First-principles data

## gas-phase reaction BiH2Br → BiH + HBr
PBE0-D3(BJ)//ωB97M-V results
remark: not checked against measurements; the products need a change of spin
activation enthalpy at 298 K (one step): 129.2 kJ/mol

## the gas-phase reaction Se(OEt)2 → Se(OH)(OEt) + C2H4
ωB97M(2)//PBE0-D3(BJ) results
remark: not checked against measurements
activation enthalpy at 298 K (one step): 248.0 kJ/mol

## gas-phase reaction Hf(CH3O)3Cp + cyclo[NHSiH2NHSiH2] → Hf(cyclo[NSiH2NHSiH2])(CH3O)3 + CpH, second reactant: a molecular model of a silazane ring of two Si; surface modeled: silicon nitride
PW6B95-D3(BJ)//ωB97X-D3(BJ) results
remark: not checked against measurements; a structure keeps a stray imaginary mode
activation enthalpy at 298 K (from separated reactants, singlet path): 99.8 kJ/mol

## gas-phase reaction Al(CH3)3 + SiH3OH → Al(OSiH3)(CH3)2 + CH4, second reactant: a molecular model of a lone silanol, in its smallest model; surface modeled: silica
PW6B95-D3(BJ)//ωB97X-D3(BJ) results
remark: not checked against measurements
activation enthalpy at 298 K (from separated reactants, singlet path): -25.0 kJ/mol

## gas-phase reaction Co(Me-amd)3 + H2O → Co(OH)(Me-amd)2 + HMe-amd, Me-amd: N,N'-dimethylacetamidinato
ωB97M-V//PBE0-D3(BJ) results
remark: not checked against measurements; the saddle lies below the separated products; the products need a change of spin; the barrier from the reactants' complex may be much higher
activation enthalpy at 298 K (one step, from separated reactants): 41.6 kJ/mol
Gibbs energy of activation at 298 K and 1 bar (one step, from separated reactants): 92 kJ/mol
Gibbs energy of activation at 500 K and 1 bar (one step, from separated reactants): 124 kJ/mol
Gibbs energy of activation at 700 K and 1 bar (one step, from separated reactants): 155 kJ/mol

## the gas-phase reaction Y(NiPr2)3 → YH(NiPr2)2 + iPrN=CMe2
r²SCAN-D4//PBE0-D3(BJ) results
remark: not checked against measurements; the saddle lies below the separated products
activation enthalpy at 298 K (one step): 85.9 kJ/mol

## the gas-phase reaction Pt(MeCp)(CH3)3 → Pt(MeCp)(CH3) + C2H6
optB88-vdW//PBE0-D3(BJ) results
remark: the same calculation in ωB97M-V missed its lab check on main-group barriers
activation enthalpy at 298 K (one step): 184.3 kJ/mol

## gas-phase reaction SbH2(NiPr2) → SbH3 + iPrN=CMe2
CCSD(T)//PBE0-D3(BJ) results
remark: not checked against measurements
activation enthalpy at 298 K (one step): 259.8 kJ/mol

## gas-phase reaction GeH3(NMe2) → GeH4 + MeN=CH2
ωB97M(2)//PBE0-D3(BJ) results
remark: not checked against measurements
activation enthalpy at 298 K (one step): 329.9 kJ/mol

## gas-phase reaction CH3CH2OH + cyclo[OSiH2OSiH2OSiH2] → CH3CH2OSiH2OSiH2OSiH2OH, second reactant: a molecular model of a siloxane ring of three Si; surface modeled: silica
ωB97M-V//ωB97X-D3(BJ) results
remark: not checked against measurements
activation enthalpy at 298 K (from separated reactants, singlet path): 80.7 kJ/mol

## gas-phase reaction Sn(iPr)(NMe2)3 + HF → SnF(NMe2)3 + C3H8
ωB97M-V//PBE0-D3(BJ) results
remark: not checked against measurements; the barrier from the reactants' complex may be much higher
activation enthalpy at 298 K (one step, from separated reactants): 88.5 kJ/mol
Gibbs energy of activation at 298 K and 1 bar (one step, from separated reactants): 133 kJ/mol
Gibbs energy of activation at 500 K and 1 bar (one step, from separated reactants): 162 kJ/mol
Gibbs energy of activation at 700 K and 1 bar (one step, from separated reactants): 191 kJ/mol

## the gas-phase protolysis MoF6 + (CH3)3CNH2 → Mo((CH3)3CNH)F5 + HF
r²SCAN-D4//ωB97X-D3(BJ) results
remark: the same calculation in ωB97M-V missed its lab check on activation energies
activation enthalpy at 298 K (from separated reactants, singlet path): 56.1 kJ/mol